DFT results

1. TiRuRhAl (F-43m): HSE (remark: doubtful: it includes the strain energy of another functional's geometry) heat of formation -1.25 eV/atom
2. KNa₂Au₃Sb₂ (R-3m): PET-OMAD-S (machine-learned potential) heat of formation -0.39 eV/atom
3. TiNi₅ (Cmmm): LDA (remark: doubtful: it includes the strain energy of another functional's geometry) heat of formation -0.33 eV/atom
4. iron digermanide (P4₂/mnm): RPA@r2SCAN heat of formation 0.05 eV/atom
5. CdTi₂Mo (P4/mmm): r²SCAN heat of formation -0.14 eV/atom
6. Mg₃ZrAg₄ (P4/mmm): GGA-PBEsol heat of formation -0.17 eV/atom
7. La4Pd3O8 (I4/mmm): HSE heat of formation -2.38 eV/atom
8. Zr₄Ta₄AgAu₃ (I4mm): HSE heat of formation -0.27 eV/atom
9. double perovskite Sr₂CrSbO₆ (C2/m): r²SCAN heat of formation -2.57 eV/atom
10. Hf₃Ga₅ (Pmmm): r²SCAN heat of formation -0.47 eV/atom
11. Ca₂S₃O₃ (C2): HSE heat of formation -1.46 eV/atom
12. BiAlS₃ (P2₁/m): MACE-MPA-0 (machine-learned potential) heat of formation -0.68 eV/atom
13. RbCl₂F (P4/mmm): r²SCAN heat of formation -1.54 eV/atom
14. GaN (P42/mnm): r2SCAN+D3(BJ) (remark: doubtful: it includes the strain energy of another functional's geometry) heat of formation -0.59 eV/atom [expt.: GaN (P63mc): formation enthalpy = -37.7 kcal/mol (standard heat of formation extracted from N2 equilibrium pressure curve, equilibrium N2 pressure)]
15. Sc2S (P63/mmc): GGA-PBEsol heat of formation -1.24 eV/atom
16. TiCu₂Ir (Fm-3m): r2SCAN-L heat of formation -0.15 eV/atom
17. Sn₂GeSiO₈ (C2/m): r²SCAN heat of formation -2.01 eV/atom
18. ScZrRuRh (F-43m): r²SCAN heat of formation -0.87 eV/atom
19. Cu₂FeSiSe₄ (Fmm2): LDA (remark: doubtful: it includes the strain energy of another functional's geometry) heat of formation -0.20 eV/atom
20. Na3LuBr6 (R3): LDA (remark: doubtful: it includes the strain energy of another functional's geometry) heat of formation -1.91 eV/atom
21. TaMoRhPt (Pmmm): PET-OMat-S (machine-learned potential) heat of formation -0.46 eV/atom
22. HgCd₂Zn₃Te₆ (P3m1): r²SCAN heat of formation -0.48 eV/atom
23. SrAuIn₂Ge (I4mm): GGA-PBEsol heat of formation -0.50 eV/atom
24. InB₃As₄ (P-4m2): RPA@r2SCAN (remark: doubtful: it includes the strain energy of another functional's geometry) heat of formation 0.04 eV/atom
25. V₂PdAgS₄ (P-3m1): r²SCAN heat of formation -0.84 eV/atom
26. CaPtCu₄ (P-6m2): PET-OMAD-S (machine-learned potential) heat of formation -0.29 eV/atom
27. Ba₃SrSn₂S₈ (C2): r²SCAN heat of formation -1.69 eV/atom
28. Y3AsBi2 (P-3m1): HSE heat of formation -1.34 eV/atom
29. YFe₂Ga₂C (P4/mmm): MACE-MPA-0 (machine-learned potential) heat of formation -0.36 eV/atom
30. YPd₂ZnGa₂ (P-3m1): r²SCAN heat of formation -0.72 eV/atom
31. BaAs₂ (C2/c): HSE heat of formation -0.84 eV/atom
32. Cs₅AuBr₄ (I4/mmm): r²SCAN heat of formation -1.75 eV/atom